Computed values

| crystal | symmetry | method | result |
|---|---|---|---|
| NaReO4 | I41/a | DFT-r2SCAN | rigidity modulus 16.2 GPa; Young's modulus 42 GPa |
| Pu3Ru2Ag | P4/mmm | DFT-PBE | largest local moment 5.42 Bohr magnetons; magnetization 0.81 T; magnitude of the spin polarization at the Fermi level 60 %; energy of the lowest non-ferromagnetic order relative to the ferromagnetic state -2 meV per magnetic atom |